Calculated properties

| Compound | Space group | Case | Theory | Remark | Result |
|---|---|---|---|---|---|
| wz-AlN with a cation-site B concentration of 16.7% | - | stress-free, one quasi-random Al40B8N48 cell, single domain | LDA | not checked against measurements | elastic constant C11 431 GPa; elastic constant C12 152 GPa; elastic constant C13 124 GPa; elastic constant C33 399 GPa; elastic constant C44 128 GPa |
| AlCl₂⁻ + AsH₃⁺ ion-pair channel of gas-phase AlCl₂(AsH₃) under electron impact | - | - | PBE0-D3(BJ)//ωB97X-D3(BJ) | not checked against measurements | thermochemical threshold energy at 0 K 7.96 eV |
| gas-phase reaction RhBr3 + SiH4 → RhHBr2 + SiH3Br | - | - | CCSD(T)//PBE0-D3(BJ) | not checked against measurements; a ground state's spin is unsure | reaction enthalpy at 298 K -60.5 kJ/mol |
| amorphous MoO₃ slab model of molybdenum native oxide with 4.1 OH/nm² compared to an amorphous SiO₂ slab with 4.1 OH/nm² | - | initial uptake of tetraisopropoxohafnium with no inhibitor, precursor at 10 Pa | transition-state theory on HSE06-D3(BJ)//r²SCAN+rVV10 (no better than guessing on published processes) | r2SCAN+rVV10 missed its lab check on sticking probabilities; first steps on ideal surfaces, not a film's selectivity; one patch of a glass that a learned potential made; the slab has a lower form; this approach missed its lab check on selectivity; uptake on oxidised Mo may be too high | log10 of the uptake rate on oxidised Mo over that on SiO2 (150 °C) 0.0; log10 of the uptake rate on oxidised Mo over that on SiO2 (250 °C) 0.0; log10 of the uptake rate on oxidised Mo over that on SiO2 (350 °C) 0.0 |
| the gas-phase dissociative electron attachment e⁻ + Zn(allyl)Me → Zn(allyl)⁻ + CH3 | - | - | B2GP-PLYP-D3(BJ)//ωB97X-D3(BJ) | not checked against measurements | thermochemical threshold energy at 0 K 1.80 eV |
| CdI2-type HfS₂ | - | substitutional Y impurity at the Hf site | r²SCAN+rVV10 | - | Bader charge of the Y atom (defect charge -1) 1.97 e |
| gas-phase ion-pair dissociation e⁻ + NbOBr → NbO⁺ + Br⁻ + e⁻ | - | - | ωB97M-V//ωB97X-D3(BJ) | not checked against measurements | thermochemical threshold energy at 0 K 7.62 eV |
| clean (0001) facet of Ru | - | tricarbonyl(trimethylenemethane)ruthenium adsorbed on a full inhibitor layer of butylphosphonic acid (bound by BuPO3H2 → PC4H10O3* + ½ H2; 5.7 per nm²), 1.57 nm² cell | r²SCAN+rVV10 | not checked against measurements; the reference layer relaxed to a lower form | molecular adsorption energy (negative if bound) -0.40 eV |
| gas-phase dissociation Mo(PhEt)(CO)2 → Mo(CO)2 + PhEt | - | PhEt: ethylbenzene | r²SCAN-D4//ωB97X-D3(BJ) | not checked against measurements; a ground state's spin is unsure | bond dissociation energy at 0 K 2.93 eV |
| amorphous InGaZnO₄ (a-InGaZnO₄) | - | O atom (bonded to 1 In and 2 Ga; 3.97 Å from the defect) at interstitial H (charge -1; as H on metal; nearest metals Zn at 1.7 Å, In at 1.9 Å, Zn at 2.6 Å, Zn at 3.4 Å and Ga at 3.4 Å) | r2SCAN | such values missed their lab check; a learned potential made the glass; usually not the lowest form at this charge | quadrupole coupling C_Q of ¹⁷O 5.74 MHz; field-gradient asymmetry η 0.36 |
| zinc blende InAs | F4̄3m, cubic | interstitial H atom, charge +1, no free-carrier scattering | HSE06 (partly with r²SCAN force constants) + T-matrix and Boltzmann transport | the same calculation in r2SCAN missed its lab check on dopants that give free carriers; the defect's scattering is probably a little low; rough, as an atom is too loosely held to be harmonic | threshold defect concentration (lowering the lattice thermal conductivity at 300 K by 10%) 4.8e+18 cm⁻³; threshold defect concentration (lowering the lattice thermal conductivity at 300 K by 50%) 9.8e+19 cm⁻³ |
| α-cristobalite SiO2(101) with 4.9 single silanols per nm² | - | Si atom (in Cl2HOSi; bonded to O and 2 Cl, and to O of the surface) of the adsorbed product of the step O-SiCl3* + H2O → O-SiCl2(OH)* + HCl (earlier: SiCl4 binds at O-H and loses Cl as HCl), coverage 0.61 per nm² | r²SCAN ΔSCF on r²SCAN+rVV10 geometries | its lab check passed, but had no case like this; the product may have lower forms | core-level Si 2p3/2 binding energy (from the vacuum level of the adsorbate-free surface, calibrated to one measured line) 109.10 eV; core-level Si 2p3/2 binding-energy shift (relative to the substrate's own line) 0.45 eV; initial-state part of the Si 2p3/2 shift (relative to the substrate's own line) 0.59 eV; final-state (screening) part of the Si 2p3/2 shift (relative to the substrate's own line) -0.14 eV |
| reaction Al(CH3CH(CH2)CH3)2(Cp)* → Al(CH3CH(CH2)CH3)(Cp)* + CH3CH(CH2)CH3* on Al-terminated Al3Ti(110) | - | - | r²SCAN+rVV10//rev-vdW-DF2 | the same calculation in rev-vdW-DF2 missed its lab check; the path may rise further; only an estimate, as no saddle converged | activation barrier from the adsorbed reactant 0.79 eV; energy of the transition state relative to the gas-phase reactant -0.05 eV |
| HfCp(NMe2)3 adsorbed on bare θ-TaN(0001), ending in Ta | - | coverage 1.12 per nm², intact | r²SCAN+rVV10 | the surface is metastable, as it has a lower form | shortest bond from adsorbate N to surface Ta 2.29 Å; shortest bond from adsorbate H to surface Ta 2.22 Å; largest change in Hf-N bond length on adsorption 0.178 Å; largest change in Hf-C bond length on adsorption 0.125 Å; largest change in C-H bond length on adsorption 0.026 Å |
| amorphous In-Ga-Zn oxide (In:Ga:Zn = 10:1:1) | - | In atom (bonded to 5 O at 2.08 to 2.32 Å), defect-free, quenched sample 1 | r²SCAN with semicore states | such values missed their lab check, which had only other elements; a learned potential made the glass | quadrupole coupling C_Q of ¹¹⁵In -171 MHz |
| WC | P6̄m2, hexagonal | freestanding 0.73-nm-thick (112̄0)-oriented thin film, 5 atomic layers | RPBE on rescaled r²SCAN geometries | functionals differ widely on its moments | density of states at the Fermi level 0.426 states/(eV atom) |
| R3m InGaZnO₄ with Nb substituted for 6.25% of the Zn atoms (7.7×10²⁰ cm⁻³) | - | crystal with Ga and Zn in separate layers, periodic array of neutral dopants, at the undoped r2SCAN lattice, no spin-orbit coupling | LAK on r²SCAN geometries | not checked against measurements; dopant states pin the Fermi level, so the carrier count is an estimate | shift of the valence band edge on doping (aligned at the host's cores) -0.085 eV; spectral weight kept by the valence band edge 81 %; share of the valence band edge on Nb 0.2 %; spin splitting of the valence band edge (minority minus majority) 0.002 eV; shift of the conduction band edge on doping (aligned at the host's cores) 0.001 eV; spectral weight kept by the conduction band edge 99 % |
| amorphous In-Ga-O with In:Ga = 1:1 | - | O atom (bonded to 3 In and 1 Ga at 1.86 to 2.23 Å), defect-free, quenched sample 4 | r²SCAN with semicore states | such values missed their lab check; a learned potential made the glass | quadrupole coupling C_Q of ¹⁷O 2.12 MHz |
| 3C-SiC | - | interstitial Ti atom, charge +4, no free-carrier scattering, 1e20 defects/cm³ | PBEsol (partly with r²SCAN force constants) + T-matrix and Boltzmann transport | the same calculation in r2SCAN missed its lab check on dopants that give free carriers; the defect's scattering is probably a little low; may not be converged in the phonon mesh; from a small supercell, whose images affect the defect strongly | reduction of the lattice thermal conductivity at 300 K 57 %; added thermal resistivity at 300 K 2.7 m K/kW |
| reaction in water in which HO₂⁻ oxidizes the Si-H bond of SiH(GeH₃)F-H (a molecular model of SiGe) | - | 3 further explicit waters, etchant at 1 mol/L, multistep oxidation | ωB97M-V/C-PCM//B3LYP-D4 | this method missed its lab check; probably too high, as this functional overestimates saddles with a long O-O bond | Gibbs energy barrier at 25 °C (largest rise from the reactants or any minimum reached first) 78.2 kJ/mol; log10 of the Eyring rate per bond in s⁻¹ (25 °C, 1 mol/L of etchant) -0.9 |
| a free-standing (001) film of 6 cation layers cut from brookite (Pbca) TiO2 | - | indexed on a 9.2 × 5.4 × 5.1 Å cell, with 2 × (O added as a peroxide) on each face per 50 Å² cell | one-shot HSE06 on r²SCAN+rVV10 orbitals and geometries | not checked against measurements; the k-mesh can miss a band edge | ionisation energy (face with the higher vacuum level) 7.61 eV; ionisation energy (face with the lower vacuum level) 7.53 eV |
| planar-constrained hexagonal h-AlN with 25% of the cations replaced by Sc | - | clamped to the wurtzite phase's (0001) plane at 0% biaxial strain, one quasi-random Al36Sc12N48 cell | HSE06 on r²SCAN+rVV10 geometries | not checked against measurements | energy relative to the wurtzite film 280.0 meV per formula unit |
| SiFN(CH3)2 adsorbed on Si-terminated tetragonal MoSi2(112) | - | - | rev-vdW-DF2 | this method missed its lab check; the surface itself rearranges | formation energy (against CH4(g), NH3(g), SiH4(g), HF(g) and H2(g)) -0.81 eV |
| monoclinic Hf₀.₅Zr₀.₅O₂ of space group P21/c doped with Al (6.25% of cation sites) and Y (6.25% of cation sites), compensated by vacancies on 3.12% of O sites | - | stress-free, one quasi-random Hf14Zr14Al2Y2O62 cell | r²SCAN+rVV10 | - | mean Born effective charge of Al 3.30 e; mean Born effective charge of Hf 5.10 e; mean Born effective charge of Zr 5.16 e; mean Born effective charge of Y 3.91 e; mean Born effective charge of O -2.55 e |
| W | Im-3m | Be on W's site at the top of the slip by 1/2[1-11] on (110) | r2SCAN | not checked against measurements; the reference site may not be converged | segregation energy (on the site nearest the fault plane, negative if bound) -0.765 eV; change in the fault energy per 1% of sites (estimated for a dilute random solution) -34.7 mJ/m² |
| perovskite phase of CaHfO₃ | - | (111) film at +2% biaxial strain, space group P21/c, pseudocubic axes a ≤ b ≤ c, single domain at 0 K and fixed strain | PBEsol | not checked against measurements | lowest principal static permittivity 26.6; middle principal static permittivity 27.8; highest principal static permittivity 51.4 |
| SiMe3(NMe2) adsorbed on fluorinated α-Al2O3(0001), with 15.3 bridging F per nm² | - | coverage 0.73 per nm², intact | RPA+rSE@PBEsol//r²SCAN+rVV10 | not checked against measurements | adsorption energy (negative if bound) -0.41 eV |
| (100) germanium with a 2×1 dimer reconstruction and every dimer atom singly H-terminated | - | etch step (*Ge)2(*GeH)GeH + F(g) → (*Ge)2(*GeH)Ge• + HF(g) (F• taking H), 1.28 nm² cell | HSE06-D3(BJ)//r²SCAN+rVV10 | this method missed its lab check on barriers; a lower path may exist; no saddle was found; semilocal DFT tends to lower or remove radicals' barriers | overall barrier (largest rise from any state to a later one, desorption included) 0.15 eV |
| bare NiSi(010), in the setting Pnma, whose b is the shortest axis | - | Cl atom (bonded to Si of the surface) of reacted SiH2Cl2 (split into ClH2Si (on Ni and Si) and Cl (on Si)), coverage 0.89 per nm² | RPBE ΔSCF on r²SCAN+rVV10 geometries | not checked against measurements; the thin slab distorts; the surface is metastable, as it has a lower form; other products may be lower | core-level Cl 2p3/2 binding-energy shift (relative to Cl bonded to Si in gaseous SiH2Cl2, after adding the adsorbate-free surface's work function) -3.08 eV |
| bare Pt(111) | - | dimethylbis(methylcyclopentadienyl)hafnium adsorbed, 1.07 nm² cell | optB88-vdW//r²SCAN+rVV10 | not checked against measurements; a lower, reacted state exists; its electronic state is in doubt | molecular adsorption energy (negative if bound) -1.86 eV |
| B4 ZnO | - | substitutional Li impurity at the Zn site adjacent to a substitutional Si impurity at the Zn site, charge +1, atom: O with 1 Si at 1.64 Å, 2 Zn at 2.06 Å and 1 Li at 2.22 Å, 1.6 Å from the defect | r2SCAN | - | Bader charge of O (ground state) -1.51 e; change in the Bader charge of O (from the perfect crystal) -0.24 e |
| 4-layer stack of BN in Ab Bc Ab Bc stacking | - | sites lettered from the bottom, anions in capitals | LDA | not checked against measurements | mean electrostatic potential at layer 2's atoms minus layer 1's (from the bottom) 157.4 mV; mean electrostatic potential at layer 3's atoms minus layer 2's (from the bottom) -136.2 mV; mean electrostatic potential at layer 4's atoms minus layer 3's (from the bottom) 126.2 mV |